With r2SCAN, we obtain for NaCdP in F-43m a mass per unit volume of 4.274 g/cm³, an average nearest-neighbor distance of 2.759 Å, a lattice parameter a of 6.371 Å and an average nearest-neighbor distance at the 8-coordinate P site of 2.759 Å.
With HSE06, we obtain for Pb2CoZnO2Se2 in P3m1 (remark: not the ground state) a mass per unit volume of 7.246 g/cm³, an average nearest-neighbor distance of 2.183 Å, a lattice parameter a of 3.960 Å, a length of lattice vector c of 12.29 Å and an average nearest-neighbor distance at the 3-coordinate Pb site of 2.436 Å.
With r2SCAN, we obtain for In2Te in R-3m a mass per unit volume of 6.328 g/cm³, an average nearest-neighbor distance of 3.111 Å, a lattice parameter a of 4.319 Å, a length of lattice vector c of 34.81 Å and an average nearest-neighbor distance at the 6-coordinate Te site of 3.128 Å. In experiments on In2Te (phase not stated), the density is 6.47 g/cm³.
Calculations on CuAu2SbSe4 in I-4 with r2SCAN yield a mass per unit volume of 7.315 g/cm³, an average nearest-neighbor distance of 2.470 Å, a lattice parameter a of 5.938 Å, a length of lattice vector c of 11.53 Å, a mean Cu–neighbor distance (4 nearest neighbors) of 2.391 Å and a mean Au–neighbor distance (4 nearest neighbors) of 2.593 Å.
Calculations on VS2 in Pa-3 with r2SCAN yield a mass per unit volume of 3.719 g/cm³, an average nearest-neighbor distance of 2.256 Å, a lattice parameter a of 5.901 Å and an average nearest-neighbor distance at the 6-coordinate V site of 2.491 Å.
With r2SCAN, we obtain for K3Sc3Se2STe3 in Cm a mass per unit volume of 3.987 g/cm³, an average nearest-neighbor distance of 2.889 Å, a lattice parameter a of 7.120 Å, a b-axis lattice constant of 12.33 Å, a length of lattice vector c of 8.180 Å and a conventional-cell β of 106.9 degrees.
Calculations on ordered ZnS0.75Te0.25 in R3m with r2SCAN yield a mass per unit volume of 4.646 g/cm³, an average nearest-neighbor distance of 2.363 Å, a lattice parameter a of 3.942 Å, a length of lattice vector c of 38.66 Å and an average nearest-neighbor distance at the 4-coordinate Zn site of 2.419 Å.
Calculations on Rb3Cr3Se5S in Cm with HSE06 yield a mass per unit volume of 4.776 g/cm³, an average nearest-neighbor distance of 2.728 Å, a lattice parameter a of 6.616 Å, a b-axis lattice constant of 11.46 Å, a length of lattice vector c of 8.007 Å and a conventional-cell β of 106.0 degrees.
Calculations on Ca2La4Pb2ON in I4/mmm with r2SCAN yield a mass per unit volume of 6.996 g/cm³, an average nearest-neighbor distance of 2.702 Å, a lattice parameter a of 7.195 Å, a length of lattice vector c of 9.905 Å and an average nearest-neighbor distance at the 12-coordinate Pb site of 3.566 Å.
Calculations on NiCu3Mg2 in P-3m1 with r2SCAN yield a mass per unit volume of 6.022 g/cm³, an average nearest-neighbor distance of 2.595 Å, a lattice parameter a of 2.739 Å, a length of lattice vector c of 12.64 Å and an average nearest-neighbor distance at the 12-coordinate Mg site of 2.728 Å.
Calculations on Cu2GaAlTe4 in I-42m with r2SCAN yield a mass per unit volume of 5.572 g/cm³, an average nearest-neighbor distance of 2.588 Å, a lattice parameter a of 6.010 Å, a length of lattice vector c of 12.11 Å and an average nearest-neighbor distance at the 4-coordinate Ga site of 2.659 Å.
Calculations on germanium antimonide in Fm-3m with r2SCAN yield a mass per unit volume of 6.726 g/cm³, an average nearest-neighbor distance of 2.884 Å, a lattice parameter a of 5.769 Å and an average nearest-neighbor distance at the 6-coordinate Ge site of 2.884 Å.
Calculations on BaPtWO6 in P312 with r2SCAN yield a mass per unit volume of 7.344 g/cm³, an average nearest-neighbor distance of 2.022 Å, a lattice parameter a of 5.294 Å, a length of lattice vector c of 5.704 Å and an average nearest-neighbor distance at the 6-coordinate W site of 1.928 Å.
With r2SCAN, we obtain for Mo4ZnInC2 in P-6m2 a mass per unit volume of 8.792 g/cm³, an average nearest-neighbor distance of 2.299 Å, a lattice parameter a of 3.073 Å, a length of lattice vector c of 13.58 Å and an average nearest-neighbor distance at the 12-coordinate In site of 3.019 Å.
Calculations on GeSnO in P3m1 with rVV10 yield a mass per unit volume of 5.736 g/cm³, an average nearest-neighbor distance of 2.460 Å, a lattice parameter a of 3.220 Å, a length of lattice vector c of 6.686 Å and an average nearest-neighbor distance at the 3-coordinate Ge site of 2.080 Å.
With HSE06, we obtain for Al3InP3Sb in Pmm2 a mass per unit volume of 3.590 g/cm³, an average nearest-neighbor distance of 2.422 Å, a lattice parameter a of 4.061 Å, a b-axis lattice constant of 8.122 Å, a length of lattice vector c of 5.756 Å and a mean In–neighbor distance (4 nearest neighbors) of 2.561 Å.
With r2SCAN, we obtain for Hg3SSe2 in P31m a mass per unit volume of 7.726 g/cm³, an average nearest-neighbor distance of 2.612 Å, a lattice parameter a of 7.465 Å, a length of lattice vector c of 7.053 Å and an average nearest-neighbor distance at the 4-coordinate Hg site of 2.642 Å.
With HSE06, we obtain for Sr3Ti2HfO9 in P-3m1 a mass per unit volume of 6.030 g/cm³, an average nearest-neighbor distance of 2.114 Å, a lattice parameter a of 5.607 Å, a length of lattice vector c of 6.888 Å and an average nearest-neighbor distance at the 6-coordinate Hf site of 2.052 Å.
With r2SCAN, we obtain for TiSn2 in I4/mcm a mass per unit volume of 6.872 g/cm³, an average nearest-neighbor distance of 2.889 Å, a lattice parameter a of 6.913 Å, a length of lattice vector c of 5.769 Å and an average nearest-neighbor distance at the 10-coordinate Ti site of 2.890 Å.
Calculations on CuPt3 in Pmmm with r2SCAN yield a mass per unit volume of 18.53 g/cm³, an average nearest-neighbor distance of 2.688 Å, a lattice parameter a of 2.749 Å, a b-axis lattice constant of 3.885 Å, a length of lattice vector c of 5.444 Å and an average nearest-neighbor distance at the 12-coordinate Cu site of 2.728 Å.
Calculations on alumina in R3m with r2SCAN yield a mass per unit volume of 3.751 g/cm³, an average nearest-neighbor distance of 1.864 Å, a lattice parameter a of 3.003 Å, a length of lattice vector c of 17.34 Å and an average distance from the Al site to the atoms in its nearest-neighbour shell of 1.904 Å. In experiments on Al2O3 (corundum, R-3c), the density is 4 g/cm³ (ruby).
Calculations on Zr3NbAg2 in P4/mmm with PBEsol yield a mass per unit volume of 8.230 g/cm³, an average nearest-neighbor distance of 2.928 Å, a lattice parameter a of 3.327 Å, a length of lattice vector c of 10.62 Å and an average nearest-neighbor distance at the 14-coordinate Ag site of 3.158 Å.
Calculations on Ti4C2GeZn in P-6m2 with r2SCAN yield a mass per unit volume of 5.436 g/cm³, an average nearest-neighbor distance of 2.281 Å, a lattice parameter a of 3.066 Å, a length of lattice vector c of 13.26 Å and an average nearest-neighbor distance at the 12-coordinate Zn site of 2.958 Å.
With r²SCAN+rVV10, we obtain for Bi2In2STe5 in R3m a mass per unit volume of 6.902 g/cm³, an average nearest-neighbor distance of 2.938 Å, a lattice parameter a of 4.269 Å, a length of lattice vector c of 60.27 Å and an average nearest-neighbor distance at the 6-coordinate In site of 3.005 Å.